hybrid DFT (HSE06) gives Sr3Al2Si4 (space group C2/m, no. 12) a theoretical band gap of 0.00 eV.

hybrid DFT (HSE06) gives Ca2TeAt2 (space group P-3m1, no. 164) a theoretical band gap of 3.20 eV.